Computed values

We ran r2SCAN on Hf3Fe2Cu (P4/mmm) and found that its calculated E$_g$^SOC is 0.00 eV.